{"compound": "In3Se4", "space_group": "R-3m", "method": "optB88-vdW", "DOS within ~0.4 eV of EF [states/eV per atom]": 0.225}
{"compound": "SrRh₂B₂", "space_group": "Fddd, No. 70", "system": "carbon-for-boron substitution, substituted fraction x = 1/12", "method": "r²SCAN", "DOS within ~0.4 eV of EF [states/eV per atom]": 0.244}
{"compound": "Sc₆RuSe₂", "space_group": "P6̄2m, No. 189", "method": "WC", "DOS within ~0.4 eV of EF [states/eV per atom]": 0.996}
{"compound": "RuRhPt2Al4", "space_group": "P4mm", "system": "Mn substituting for Ru, 1 in 4", "method": "BEEF-vdW", "DOS within ~0.4 eV of EF [states/eV per atom]": 0.390, "spin polarization P close to the Fermi level [%]": -18.54, "net μ_spin per cell [Bohr magnetons]": 1.288, "largest atomic spin magnetic moment [Bohr magnetons]": 1.612}
{"compound": "Sr4AgPtPd6Al8", "space_group": "I-42m", "method": "GGA-PBEsol", "DOS within ~0.4 eV of EF [states/eV per atom]": 0.512, "ΔH_mix relative to Sr₂PtPd₃Al₄ (P4̄m2) and Sr₂AgPd₃Al₄ (P4̄m2) [meV per atom]": -0.315}
{"compound": "Y₂PdAg", "space_group": "Fm3̄m, No. 225", "method": "HSE", "DOS within ~0.4 eV of EF [states/eV per atom]": 0.566}
{"compound": "NbMo4Pt2Cu", "space_group": "P-4m2", "system": "Ag substituting for Cu, 1 in 4", "method": "r²SCAN", "DOS within ~0.4 eV of EF [states/eV per atom]": 0.731}
{"compound": "Mg₃Cu₈In", "space_group": "P3m1, No. 156", "system": "calcium-for-magnesium substitution (next to 12 Cu, 1 In and 3 Mg), substituted fraction x = 1/9", "method": "r²SCAN", "DOS within ~0.4 eV of EF [states/eV per atom]": 0.357}
{"compound": "Hf₅Si₄", "space_group": "P4₁2₁2, No. 92", "system": "tantalum-for-hafnium substitution (6-fold site), substituted fraction x = 1/20", "method": "HSE", "DOS within ~0.4 eV of EF [states/eV per atom]": 0.381}
{"compound": "Rh3Pt", "space_group": "I4/mmm", "method": "r²SCAN", "DOS within ~0.4 eV of EF [states/eV per atom]": 1.458}
{"compound": "TaNbWCo9", "space_group": "Amm2", "system": "neutral Ta-on-Co antisite (next to 8 Co, 2 Nb, 1 Ta and 1 W), 24-atom cell", "method": "HSE", "DOS within ~0.4 eV of EF [states/eV per atom]": 0.484}
{"compound": "Pd₉AgSn₂", "space_group": "P4/mmm, No. 123", "method": "r²SCAN", "DOS within ~0.4 eV of EF [states/eV per atom]": 0.718}
{"compound": "LaZr₇Si₄", "space_group": "Immm, No. 71", "system": "closely spaced dopants", "method": "r²SCAN+SOC", "DOS within ~0.4 eV of EF [states/eV per atom]": 0.704, "pair interaction energy (negative = attractive) [eV]": -0.235}
{"compound": "LaRh6In5", "space_group": "Cmmm", "system": "neutral Rh vacancy (14-fold site), 36-atom cell", "method": "GGA-PBEsol", "DOS within ~0.4 eV of EF [states/eV per atom]": 0.415}
{"compound": "TiW₂Al₉", "space_group": "Fmmm, No. 69", "method": "GGA-PBEsol", "DOS within ~0.4 eV of EF [states/eV per atom]": 0.388, "ΔH_mix relative to TiAl₃ (I4/mmm) and WAl₃ (I4/mmm) [meV per atom]": -34.55}
{"compound": "Ta3AlB8", "space_group": "P6/mmm", "method": "r²SCAN", "remark": "doubtful: the average over energy may be far from the value at the Fermi level itself, and can even change the other way", "DOS within ~0.4 eV of EF [states/eV per atom]": 0.226}